Computed values

| crystal | symmetry | system | method | average Mg binding energy at interstitial sites [eV/atom] | average open-circuit voltage (OCV) for Mg insertion [V] | ΔV/V0 on Mg insertion [%] | ΔE vs. competing phases (Mg-filled host) [meV atom⁻¹] | average Mg insertion potential [V] |
|---|---|---|---|---|---|---|---|---|
| MnAsO4 (manganese(III) arsenate) | C2/c, no. 15 | element: Mg | r2SCAN+U | 4.75 | 2.37 | 12.8 | 61 | 2.37 |